Calculated properties

When TiRh5Ga4 (P4/mmm) is calculated with DFT (PBEsol), the density of states within about 0.2 eV of the Fermi level is 0.443 states/eV per atom.
We ran hybrid DFT (HSE06) on La2Ni2Ga (P4/mbm) and found that its computed band gap is 0.00 eV.
We ran DFT (r2SCAN) on Al substituting for Si in Sc3Si2 (P4/mbm) (1 in 12) and found that its substitution energy is 1.15 eV.
When the (100) surface of CaRhSb2 (P4/nmm) (8.6 Å film) is calculated with DFT (r2SCAN), the work function is 3.95 eV.
When LiLuTe2 (No. 164) is calculated with PET-MAD-S 1.6 (machine-learned potential) (remark: without LO-TO splitting), the highest zone-center phonon is 267 cm⁻¹.
We ran PET-MAD-S 1.6 (machine-learned potential) on a Pb dopant on a Ge site (PbGe) in Be2SnGeP4 (No. 82) (substitution level 1/4) and found that its substitution energy is 1.03 eV.
We ran DFT (r2SCAN) on the (11-20) surface of BaZnSi (P63/mmc) (8.6 Å film) and found that its ionization energy is 3.00 eV.
We ran DFT (PBEsol) on Zn3TaNb2F18 (No. 71) (remark: doubtful: the average over energy may be far from the value at the Fermi level itself, and can even change the other way) and found that its density of states within about 0.4 eV of the Fermi level is 1.012 states/eV per atom.
When InAl3P2Sb2 (No. 156) is calculated with DFT-LDA (remark: doubtful: the gap is so narrow that the bands may be inverted), the electron effective mass is 0.20 electron masses.
When the neutral Mg self-interstitial (Mg_{i}) in Mg5Cd3S8 (No. 81) (32-site supercell) is calculated with hybrid DFT (HSE06), the largest shift of a host atom is 1.468 Å.
We ran hybrid DFT (HSE06) on NbSiSb (101) (No. 129) (9.9 Å slab) (remark: doubtful: it includes the strain energy of another functional's geometry) and found that its surface energy is 1.84 J/m².
When In2Ga3As2Sb3 (No. 44) is calculated with PET-OMAD-S+D3(BJ) (machine-learned potential), the formation energy is -0.08 eV per atom.
We ran hybrid DFT (HSE06) on FrK2Ag2AuBi2 (No. 12) and found that its bulk modulus is 17 GPa.
We ran N12 on a Sc dopant on an Y site (ScY) (8-fold site) in Y5Ge3 (No. 193) (substitution level 1/20) (remark: doubtful: it includes the strain energy of another functional's geometry) and found that its substitution energy is -0.01 eV.
When MgCdTe2 (C2/m) is calculated with DFT (r2SCAN), the density of states within about 0.2 eV of the Fermi level is 0.181 states/eV per atom.
When the (11-20) surface of Ga3B2P3Sb2 (R3m) (5.6 Å film) is calculated with vdW-DF2, the ionization energy is 5.18 eV.